First-principles data

Q: What does r²SCAN ΔSCF on r²SCAN+rVV10 geometries give for a Hf atom (bonded to 4 N, and to 2 O of the surface) of intact adsorbed Hf(NMe2)4 on hydroxylated m-HfO2(001) slab with 7.6 bridge-bonded OH per nm² of surface (coverage 0.95 per nm²) (remark: its lab check passed, but had no case like this; at best metastable, as a reacted form is lower; less sure for a transition metal in a compound)?
A: The hafnium 4f7/2 core-electron binding energy shift (ΔCEBE) from the same level in the substrate is -0.56 eV, the ΔBE_initial(Hf 4f7/2) vs. substrate peak is -0.54 eV and the ΔBE_final(Hf 4f7/2) vs. substrate peak is -0.02 eV.